Calculated properties

- Mg2Ir5GaB2 (space group P4/mbm), relaxed using the r2SCAN functional: PBEsol + Boltzmann transport with a constant mean free path (remark: not checked against measurements) transverse ordinary magnetoresistance Δρ/ρ0 (three-axis mean, B × mean free path = 100 T·nm) 4.2 %, transverse ordinary magnetoresistance Δρ/ρ0 (three-axis mean, B × mean free path = 1000 T·nm) 92 %, longitudinal orbital magnetoresistance Δρ/ρ at Bℓ = 100 T nm, averaged over three axes 2.3 %, longitudinal orbital magnetoresistance Δρ/ρ at Bℓ = 1000 T nm, averaged over three axes 45 %
- amorphous Si3N4 with surface densities of 4.3 NH2 and 4.3 NH per nm², reaction N-H* + Hf(NO3)4 → N-Hf(NO3)3* + HNO3, cell footprint 1.16 nm², gas pressure set to 10 Pa: transition-state theory on ωB97M-V//r2SCAN+rVV10 (remark: r2SCAN+rVV10 missed its lab check on sticking probabilities; crowded by its periodic images; its edge-sharing tetrahedra may be unusually reactive; one patch of a glass that a learned potential made; the slab has a lower form) Arrhenius activation energy of the reaction from the adsorbed state at 250 °C 1.12 eV, lg(k/s⁻¹) for the reaction starting from the adsorbed state, 250 °C 1.4, base-10 logarithm of the reverse rate coefficient in s⁻¹ at 250 °C 11.2, base-10 logarithm of the reactive sticking coefficient, 250 °C -0.6
- H at an interstitial site in amorphous In-Ga oxide (In:Ga = 1:1 at. ratio), site-averaged, EF at the CBM, relative to ½H2: r2SCAN meta-GGA (remark: a learned potential made the glass; not checked against measurements; some of its traps are shallow in r2SCAN, and may ionise in a larger cell) formation energy in charge state -1 0.94 eV
- amorphous In-Zn oxide (In:Zn = 1:3), Zn atom (bonded to 4 O; 3.74 Å from the defect) at interstitial H (charge +1; as a hydroxyl; nearest metals Zn at 2.3 Å, Zn at 2.4 Å, Zn at 2.5 Å, Zn at 2.6 Å and Zn at 2.7 Å): HSE06 on r2SCAN geometries (remark: such values missed their lab check; a learned potential made the glass) ⁶⁷Zn quadrupole coupling C_Q (eQV_zz/h) 16.0 MHz